{"compound": "Y3Sc4Pt4", "space_group": "Immm, #71", "method": "DFT-r2SCAN", "modulus of rigidity [GPa]": 20.9, "Young's modulus [GPa]": 58.6, "transverse contraction ratio": 0.40, "density ρ [g/cm3]": 8.39, "bulk modulus B [GPa]": 98.3, "universal anisotropy factor A_U": 0.63}